DFT results

HgC10N2H8Br2 (Cmmm) | r²SCAN+rVV10 | hole DOS mass m_dh: 3.2 m_e | 300 K effective density of valence-band states N_V: 1.4e+20 per cm³ | E(VB) − E(VB−1): 0.06 eV
Au2SiS3 (Pnnm) | r²SCAN+rVV10 | hole DOS mass m_dh: 0.84 m_e | 300 K effective density of valence-band states N_V: 1.9e+19 per cm³ | E(VB) − E(VB−1): 0.33 eV